Calculated properties

compound, functional, remark, Cahill-Pohl minimum thermal conductivity at 300 K [W/(m K)], Cahill-Pohl minimum thermal conductivity at high temperature [W/(m K)], longitudinal speed of sound [km/s], transverse speed of sound [km/s]
Ge27Sb18Te55 glass (at.%), r2SCAN+rVV10, a learned potential made the glass; its conductivities tend to be high, 0.26, 0.27, 2.38, 1.29